{"compound": "model native oxide of Cu: Cu2O(100), bridging OH coverage 5.6 per nm²", "system": "reaction butanal → C4H7O* + H* (by C-H scission), 1.43 nm² cell", "method": "rev-vdW-DF2//r²SCAN+rVV10", "remark": "not checked against measurements", "reaction energy (from the separated reactants to the adsorbed products, with the surface annealed) [eV]": -0.17}
{"compound": "pristine W(110)", "system": "reaction Mo(MeCp)(CO)2(NO) → O* + C8H7MoNO2* (Mo(MeCp)(CO)2(NO) = dicarbonyl(methylcyclopentadienyl)(nitrosyl)molybdenum) at a full inhibitor layer of butanethiol (bound by BuSH → C4H9* + S* + ½ H2; 2.7 per nm²), less one molecule per cell,, 1.48 nm² cell", "method": "rev-vdW-DF2//r²SCAN+rVV10", "remark": "not checked against measurements; other bonds change too", "reaction energy (from the separated reactants to the adsorbed products) [eV]": -8.33}
{"compound": "silicon (amorphous, hydrogenated, 10 at.% H, cell formula H12Si108)", "system": "reaction Si-H + H2 → Si-H + H2 of one molecule with one Si-H bond, mean over 3 typical bonds", "method": "PBE0-D3(BJ) on r²SCAN+rVV10 geometries", "remark": "the same calculation in r2SCAN+rVV10 missed its lab check on reaction energies; a learned potential made the glass; some cells of the glass have a lower form; an exchange, so it measures only a rearrangement of the glass", "reaction energy (from the free gas and the empty glass, with the by-product removed to the gas, negative if favourable) [eV]": 0.00}
{"compound": "the reaction cyclo[CH2CH2CH2CH2CH]* → cyclo[CH2CH2CH2CHCH]* + H* on N/Ti-terminated TiN(100)", "method": "r²SCAN+rVV10//rev-vdW-DF2", "remark": "not checked against measurements", "reaction energy (each species adsorbed separately) [eV]": 0.68}
{"compound": "reaction ZrCpCl2* → ZrCpCl* + Cl* on Si-terminated ZrSi2(021) (axes c < a < b)", "method": "r²SCAN+rVV10//rev-vdW-DF2", "remark": "this method puts whole depositions too far uphill", "reaction energy (each species adsorbed separately) [eV]": 0.02}
{"compound": "α-cristobalite SiO2(101) with 4.9 single Si-OH groups per nm²", "system": "reaction O-SiH(NMe2)2* + H2O → O-SiH(NMe2)(OH)* + HNMe2 (co-reactant's ligand exchange; following O-H* + SiH(NMe2)3 → O-SiH(NMe2)2* + HNMe2; the grafted Si is bonded to one O of the surface), 1.63 nm² cell", "method": "rev-vdW-DF2//r²SCAN+rVV10", "remark": "not checked against measurements; other bonds change too", "reaction energy (from the separated reactants to the separated products) [eV]": -0.35}
{"compound": "reaction Al(CH3CH(CH2)CH3)2(EtCp)* → Al(CH3CH(CH2)CH3)2* + (EtCp)* on Al/Ir-terminated IrAl(110)", "method": "RPBE//rev-vdW-DF2", "remark": "this method puts whole depositions too far uphill", "reaction energy (each species adsorbed separately) [eV]": -0.42}
{"compound": "amorphous HfO2 with 6.7 OH per nm²", "system": "reaction MeSH → SMe* + H* (by S-H scission; MeSH = methanethiol), 1.19 nm² cell", "method": "ωB97M-V//r²SCAN+rVV10", "remark": "not checked against measurements; one patch of a glass that a learned potential made; other bonds change too", "reaction energy (from the separated reactants to the adsorbed products, with the surface annealed) [eV]": -0.68}
{"compound": "reaction AlH2(iPr-amd)* → AlH2* + iPr-amd* on Cu(111)", "system": "iPr-amd: N,N'-diisopropylacetamidinate", "method": "optB88-vdW//rev-vdW-DF2", "remark": "this method puts whole depositions too far uphill", "reaction energy (each species adsorbed separately) [eV]": 1.31}
{"compound": "amorphous Al2SiO5", "system": "reaction Si-O + NH3 → Si-NH2 + H-O of one molecule with one Si-O bond, lowest found in a search over such bonds", "method": "PBE0-D3(BJ) on r²SCAN+rVV10 geometries", "remark": "the same calculation in r2SCAN+rVV10 missed its lab check on reaction energies; a learned potential made the glass; the search is unsure in glasses with a metal", "reaction energy (from the free gas and the empty glass, negative if favourable) [eV]": -0.53}
{"compound": "the reaction SiFI2* → SiFI* + I* on Si-terminated MnP-type RhSi(011) (axes b < a < c)", "method": "RPBE//rev-vdW-DF2", "remark": "not checked against measurements", "reaction energy (each species adsorbed separately) [eV]": -0.36}
{"compound": "MoO2I2* → MoOI2* + O* on Mo(321)", "method": "rev-vdW-DF2", "remark": "this method puts whole depositions too far uphill; a bond is so stretched that an adsorbate may be little more than its pieces", "reaction energy (each species adsorbed separately) [eV]": -0.68}
{"compound": "amorphous InGaZnO4 with 6.9 OH per nm²", "system": "reaction O-H* + O-ZnEt* → (O)2Zn* + C2H6 (later ligand exchange; following O-H* + ZnEt2 → O-ZnEt* + C2H6; the grafted Zn is bonded to two O of the surface), 1.16 nm² cell", "method": "HSE06-D3(BJ)//r²SCAN+rVV10", "remark": "not checked against measurements; one patch of a glass that a learned potential made", "reaction energy (to the separated products, at the best site found) [eV]": 1.21}
{"compound": "the reaction CH3CCHC* → CH2CCHC* + H* on Al-terminated θ-CuAl2(001)", "method": "r²SCAN+rVV10//rev-vdW-DF2", "remark": "not checked against measurements; the surface itself rearranges", "reaction energy (each species adsorbed separately) [eV]": 0.48}
{"compound": "reaction Ru(tmm)* + O* → Ru* + CH2C(CH2)CH2O* on Ru(10-11)", "system": "tmm: trimethylenemethane", "method": "optB88-vdW//rev-vdW-DF2", "remark": "this method puts whole depositions too far uphill", "reaction energy (each species adsorbed separately) [eV]": 1.01}
{"compound": "reaction Ru(dmbd)(CO)* → Ru(CO)* + dmbd* on Al-terminated RuAl(100)", "system": "dmbd: 2,3-dimethylbutadiene", "method": "RPBE//rev-vdW-DF2", "remark": "this method puts whole depositions too far uphill", "reaction energy (each species adsorbed separately) [eV]": 0.75}